Calculated properties

The (201) surface of Mg10N (C2/m) was studied in DFT-r2SCAN, where its surface energy γ equals 0.70 J/m2.